- ScGe2SbTe5 (P3m1, No. 156), -2% biaxial strain in the (0001) plane: rev-vdW-DF2 cell parameter a 4.131 angstrom, c-axis length 17.32 angstrom, mass density 6.163 g/cm3, average nearest-neighbour interatomic distance 2.912 angstrom, smallest first-neighbour distance of antimony 2.958 angstrom, maximum distance from Sb to its first-shell neighbors 3.253 angstrom
- MgCd2SeTe2 (P3m1): PBEsol cell volume per atom 32 Å^3/atom